Computed values

monoclinic HfO2 in P21/c, Tc on Hf's site, charge -2, spin 1/2, about C1 symmetry, nucleus: O with 3 Hf at 2.10 to 2.19 Å and 1 Tc at 2.33 Å, 2.33 Å from the atom with the most spin | r2SCAN on HSE06 geometries | quadrupole coupling eQVzz/h of ¹⁷O: -1.00 MHz | net spin on the atom (in its Voronoi cell): 0.010 electrons
m-ZrO2, complex of a Nb-on-Zr substitution and a Mg-on-Zr substitution (Nb(Zr)–Mg(Zr)), charge -2, spin 1/2, about C1 symmetry, nucleus: O with 1 Nb at 2.01 Å and 2 Zr at 2.09 to 2.14 Å, 2.01 Å from the atom with the most spin | hybrid DFT (HSE06) (remark: the sign means little, as η is near 1) | quadrupole coupling eQVzz/h of ¹⁷O: -1.45 MHz | field-gradient asymmetry η: 0.91
wurtzite ZnO in P63mc, Cu on Zn's site next to N on O's site, charge -1, spin 1/2, about C3v symmetry, nucleus: O with 4 Zn at 1.95 to 2.01 Å, 3.8 Å from the atom with the most spin, mean of 6 alike | r2SCAN on HSE06 geometries | quadrupole coupling eQVzz/h of ¹⁷O: 0.44 MHz | net spin on the atom (in its Voronoi cell): -0.001 electrons
alpha-Al2O3 in R-3c, complex of a Mg-on-Al substitution and a Ga-on-Al substitution (Mg(Al)–Ga(Al)), charge +1, spin 1, about C1 symmetry, nucleus: O with 3 Al at 1.83 to 1.92 Å and 1 Mg at 1.96 Å, 4.24 Å from the atom with the most spin | r2SCAN on HSE06 geometries (remark: the sign means little, as η is near 1) | quadrupole coupling eQVzz/h of ¹⁷O: 1.68 MHz
MgO in Fm-3m, F on O's site next to Ti on Mg's site, charge +1, spin 1, about C4v symmetry, nucleus: O with 6 Mg at 2.09 to 2.11 Å, 4.69 Å from the atom with the most spin, mean of 4 alike | r2SCAN on HSE06 geometries | quadrupole coupling eQVzz/h of ¹⁷O: 0.11 MHz | net spin on the atom (in its Voronoi cell): 0.001 electrons
ordered Hf0.5Zr0.5O2 in Pc, S-on-O substitution (S(O)), polar orthorhombic phase, Hf and Zr in alternate (001) planes, charge +1, spin 1/2, on the O site with 2 Hf and 1 Zr at a mean 2.11 Å, about C1 symmetry, nucleus: O with 2 Zr at 2.05 to 2.14 Å and 1 Hf at 2.14 Å, 3.02 Å from the atom with the most spin | r2SCAN on HSE06 geometries (remark: this charge is never the stable one) | quadrupole coupling eQVzz/h of ¹⁷O: 2.00 MHz | net spin on the atom (in its Voronoi cell): 0.018 electrons
β-Ga2O3 in C2/m, complex of a Li-on-Ga substitution and an Al-on-Ga substitution (Li(Ga)–Al(Ga)), charge -1, spin 1/2, on the Ga site with 4 O at a mean 1.84 Å and the Ga site with 6 O at a mean 2.00 Å, about C1 symmetry, nucleus: O with 2 Ga at 1.78 to 1.84 Å and 1 Li at 1.83 Å, 2.94 Å from the atom with the most spin | r2SCAN on HSE06 geometries | quadrupole coupling eQVzz/h of ¹⁷O: -5.48 MHz | net spin on the atom (in its Voronoi cell): 0.048 electrons
zircon-type HfSiO4, complex of a vacant O site and a B-on-Si substitution (Va(O)–B(Si)), charge +2, spin 1/2, about Cs symmetry, nucleus: O with 1 B at 1.41 Å and 1 Hf at 2.25 Å, with the most spin | r2SCAN on HSE06 geometries | quadrupole coupling eQVzz/h of ¹⁷O: -7.16 MHz | net spin on the atom (in its Voronoi cell): 0.614 electrons